Computed values

When ZnCd4S2Se3 [R3m] (-2% biaxial strain in the (0001) plane) is calculated with PET-OMAD-S (machine-learned potential), the volume is 25.0 Å³/atom.